Calculated properties

Task: estimate the HSE06-D3(BJ)//r2SCAN+rVV10 result for the reaction PH3(g) → PH2* + H* (dissociative adsorption) at the two atoms of one dimer (bare Si and bare Si) on clean Si(001)-(2×1) with a single substitutional Sn in the top layer, at the nearest equivalent site not directly bonded to the reaction site (lateral cell area of 2.36 nm²) (remark: r2SCAN+rVV10 missed its lab check on barriers).
Answer: transition-state energy (relative to the separated reactants) -0.59 eV and reverse barrier 1.79 eV

Task: estimate the r2SCAN ΔSCF on r2SCAN+rVV10 geometries result for a Cl atom (in Cl2HSi; bonded to Si, and to Zr of the surface) of reacted SiHCl3 (split into Cl2HSi (on O and Zr) and Cl (on Zr)) on hydroxylated monoclinic ZrO2(-111) surface (4.5 bridging OH/nm²) (adsorbate coverage of 0.75 per nm²) (remark: its lab check passed, but had no case like this; other products may be lower).
Answer: core-level Cl 2p3/2 binding energy (from the vacuum level of the adsorbate-free surface, calibrated to one measured line) 203.81 eV

Q: What does r²SCAN give for an O atom (bonded to 3 In at 2.12 to 2.18 Å) in a-InGaZnO4 model prepared by cooling at 270 K/ps (melt-quench model no. 1, without defects) (remark: such values missed their lab check; a learned potential made the glass)?
A: The quadrupole coupling C_Q of ¹⁷O is 4.05 MHz and the field-gradient asymmetry η is 0.81.

Q: What does HSE06 give for Mg on Si's site next to interstitial H in 4H-SiC (P63mc) (4H polytype, charge +1, spin 1, on the quasi-cubic site of Si, about Cs symmetry, nucleus: Si with 4 C at 1.87 to 1.89 Å, 1.87 Å from the atom with the most spin, mean of 2 alike) (remark: the isotropic part lacks core polarization)?
A: The principal ²⁹Si hyperfine value (smallest in size) is 9.85 MHz, the principal ²⁹Si hyperfine value (middle in size) is 12.1 MHz and the principal ²⁹Si hyperfine value (largest in size) is 12.3 MHz.

Q: What does PBEsol give for fcc aluminum bicrystal with a Σ3 [1-10] asymmetric tilt boundary joining (55-1) and (117) planes (remark: not checked against measurements)?
A: The work of separation is 1.98 J/m².

Task: estimate the rev-vdW-DF2 result for Ti(cyclo[CCHCHCHCH])Cp adsorbed on Si-terminated TiSi(210) (axes b < c < a) (remark: this method missed its lab check).
Answer: formation energy (against Ti(s), CH4(g) and H2(g)) 8.88 eV

Q: What does r2SCAN+rVV10 give for the reaction MoO2Cl2 → MoOCl2* + O* at a full inhibitor layer of methanethiol (bound by MeSH → CH3S* + ½ H2; 7.8 per nm²), less one molecule per cell, on clean molybdenum (110) surface (slab cell with a surface area of 1.54 nm²) (remark: the inhibitors move aside, over an unknown barrier)?
A: The Bader charge of the reacting O atom at the transition state is -1.09 e.

Task: estimate the PBEsol ΔSCF on r2SCAN+rVV10 geometries result for a Si atom (in C7H9O2Si; bonded to 2 O and C, and to O of the surface) of the adsorbed product of the step O-SiPh(OMe)2* + H2O → O-SiPh(OH)(OMe)* + MeOH (earlier: SiPh(OMe)3 binds at O-H and loses OMe as MeOH) on hydroxylated α-cristobalite SiO2(101) (single silanols, 4.9 OH/nm²) (adsorbate coverage of 0.61 per nm²) (remark: not checked against measurements; the product may have lower forms).
Answer: core-level Si 2p3/2 binding-energy shift (relative to Si bonded to 3 O and C in gaseous SiPh(OMe)3) 0.53 eV

Task: estimate the LAK on r2SCAN geometries result for a Zn atom (neighbours O at 1.92, 1.95, 2.11 and 2.34 Å; H at 1.78 Å; nearest metal In at 3.22 Å; 1.78 Å from the defect) at interstitial H (charge 0; as H on metal; nearest metals Zn at 1.8 Å, Ga at 2.5 Å, Ga at 2.9 Å, Ga at 3.0 Å and Ga at 3.1 Å) in a-InGaZnO (In:Ga:Zn = 1:2:1) (remark: a learned potential made the glass; the isotropic part lacks core polarization; this form is never the stable one in HSE06).
Answer: isotropic ⁶⁷Zn hyperfine coupling -24.2 MHz, principal ⁶⁷Zn hyperfine value (smallest in size) -5.1 MHz, principal ⁶⁷Zn hyperfine value (middle in size) -32.9 MHz and principal ⁶⁷Zn hyperfine value (largest in size) -34.8 MHz

Q: What does optB88-vdW//rev-vdW-DF2 give for Co(CO)3(NO) adsorbed on Co/Si-terminated CoSi(100) precovered with 6.8 Cl per nm² (1.17 nm² cell) (remark: the same calculation in rev-vdW-DF2 missed its lab check on clean surfaces; the surface itself rearranges; a bond is so stretched that an adsorbate may be little more than its pieces; the layer rearranges into a higher form than its reference, and a lower one may exist; a pose with a barely broken bond is lower; an adsorbed state may be short-lived; it may split as it lands)?
A: The change in adsorption energy from the clean surface (positive if weaker) is 0.48 eV.

Q: What does optB88-vdW//r2SCAN+rVV10 give for H2O adsorbed on a full inhibitor layer of 2,2,6,6-tetramethyl-3,5-heptanedione (enol) (bound by Hthd → C11H19O2* + ½ H2; 1.3 per nm²) on clean tungsten (110) surface (slab cell with a surface area of 1.48 nm²) (remark: r2SCAN+rVV10 missed its lab check on layers' densities and losses)?
A: The molecular adsorption energy (negative if bound) is -0.57 eV.

Q: What does PBEsol (partly with r2SCAN force constants) + T-matrix and Boltzmann transport give for F_i in α-alumina (R-3c, rhombohedral) (direction-averaged, q = -1, n_def = 1e20 cm⁻³, carrier-phonon scattering not included) (remark: the same calculation in r2SCAN missed its lab check on dopants that give free carriers; the defect's scattering is probably a little low)?
A: The lattice thermal conductivity at 200 K is 53.2 W/(m K), the lattice thermal conductivity at 400 K is 22.1 W/(m K) and the lattice thermal conductivity at 600 K is 14.6 W/(m K).

Q: What does r2SCAN+rVV10 give for ZrO2 (polar orthorhombic, No. 29) doped with Sc and Mo on 6.25% and 3.12% of the cation sites respectively (fully relaxed, single Zr29Sc2MoO64 SQS) (remark: not checked against measurements)?
A: The lattice constant a is 5.268 Å, the lattice constant b is 5.049 Å and the lattice constant c is 5.076 Å.

Task: estimate the RPBE//r2SCAN+rVV10 result for aniline adsorbed on clean ruthenium (0001) surface (slab cell with a surface area of 1.01 nm²) (remark: not checked against measurements).
Answer: molecular adsorption energy (negative if bound) -0.88 eV

Task: estimate the PBEsol ΔSCF on r2SCAN+rVV10 geometries result for a Si atom (in Cl5Si2; bonded to 3 Cl and Si) of reacted Si2Cl6 (split into Cl5Si2 (on O) and Cl (with no bond to the surface)) on a-HfO2 with OH coverage of 6.7 nm⁻² (adsorbate coverage of 0.84 per nm²) (remark: its lab check passed, but had no case like this; one small patch, and a learned potential made the glass; other products may be lower).
Answer: core-level Si 2p3/2 binding energy (from the vacuum level of the adsorbate-free surface, calibrated to one measured line) 107.27 eV

Task: estimate the scalar-relativistic CCSD(T) result for an isolated neutral Fe–Co atom pair (different orbitals for different spins, lowest state found) (remark: unlike r2SCAN's).
Answer: net number of unpaired spins (0.5 Å apart) 1, net number of unpaired spins (1.3 Å apart) 1 and net number of unpaired spins (1.4 Å apart) 1

Task: estimate the PBE0-D3(BJ) result for the gas-phase reaction SiCl3(NHiPr) → SiCl3(NH2) + propene.
Answer: magnitude of the transition state's imaginary frequency 1611 cm-1, C-H distance in the transition state (breaking bond) 1.268 Å, N-C distance in the transition state (breaking bond) 2.254 Å and N-H distance in the transition state (forming bond) 1.511 Å

Task: estimate the r²SCAN result for the Σ9 (114)[1-10] symmetric tilt grain boundary in CsCl-type RuAl (remark: not checked against measurements).
Answer: grain boundary energy 1.645 J/m² and excess volume per area 0.26 Å

Q: What does ωB97M-V//ωB97X-D3(BJ) give for the gas-phase ion-pair formation e⁻ + AuF2 → AuF⁺ + F⁻ + e⁻ (remark: not checked against measurements)?
A: The thermochemical threshold energy at 0 K is 10.41 eV.

Q: What does transition-state theory on ωB97M-V//PBE0-D3(BJ) give for the gas-phase reaction AsH2(OEt) → AsH3 + MeCHO (remark: not checked against measurements)?
A: The log10 of the high-pressure rate constant in s⁻¹ (200 °C) is -18.1, the log10 of the high-pressure rate constant in s⁻¹ (300 °C) is -12.6 and the log10 of the high-pressure rate constant in s⁻¹ (400 °C) is -8.7.

Q: What does rev-vdW-DF2 give for CF2C(O)O_ads on iridium (111) (remark: this method missed its lab check)?
A: The formation energy (against H2O(g), CH4(g), HF(g) and H2(g)) is 3.99 eV.

Task: estimate the harmonic transition-state theory on rev-vdW-DF2 result for the reaction Mo(NH2)I3* → MoI3* + NH2* on Mo/N-terminated β-Mo2N(001) (remark: this method missed its lab check on barriers; the program warned about an electronic state; further bonds break past the saddle).
Answer: log10 of the backward rate constant in s⁻¹ (300 °C, per site at unit coverages) 9.3

Q: What does transition-state theory with Eckart tunneling on ωB97M-V//ωB97X-D3(BJ) give for the gas-phase formation of WHCl5 and Al(CH3)2Cl from WCl6 and AlH(CH3)2 via ligand exchange (remark: not checked against measurements)?
A: The log10 of the reaction probability per collision (100 °C, high-pressure limit) is -6.6, the log10 of the reaction probability per collision (200 °C, high-pressure limit) is -6.1, the log10 of the reaction probability per collision (300 °C, high-pressure limit) is -5.8 and the log10 of the reaction probability per collision (400 °C, high-pressure limit) is -5.6.

Q: What does HSE06 give for a stack of pseudomorphic Si0.5Ge0.5 on Si(001) (int. 1) (remark: this method missed its lab check)?
A: The valence band offset (VBM of Si0.5Ge0.5 less that of Si) is 0.51 eV.